1. aqueous-phase [Bi(HO2)2(H2O2)(OH)(H2O)], square pyramidal, singlet, ligand bound by 2 O and 1 OH, protonated at O ×3 and coordinated O; ligand, in any protonation state: peroxide: B3LYP-D4/C-PCM with 12 explicit outer waters Bi–O(ligand) distance (mean) 2.218 Å, mean bond length from Bi to the ligand's OH 2.866 Å, d_avg(Bi–OH) 2.157 Å, average Bi–O_w bond distance 2.670 Å, number of H-bonds donated to outer-shell waters 5, no. of H-bonds accepted from outer H₂O 6